- amorphous InGaZnO4 of low density (4.75 g/cm³), Ga atom (bonded to 4 O at 1.82 to 1.94 Å), defect-free, quenched sample 4: HSE06 on r²SCAN geometries (remark: such values missed their lab check; a learned potential made the glass; the sign means little, as η is near 1) ⁷¹Ga quadrupolar coupling constant C_Q -21.8 MHz
- amorphous Ga-Zn mixed oxide with a molar Ga-to-Zn ratio of 1:2, Zn atom (bonded to 5 O; 3.85 Å from the defect) at an O vacancy holding two H (charge +2; as one H on metal and a hydroxyl; the missing O was bonded to 1 Ga and 3 Zn; nearest metals Ga at 1.9 Å, Zn at 1.9 Å, Zn at 2.1 Å, Zn at 2.8 Å and Zn at 3.3 Å): r²SCAN (remark: such values missed their lab check; a learned potential made the glass) C_Q (e²qQ/h) of ⁶⁷Zn -23.6 MHz, η$_{Q}$ 0.73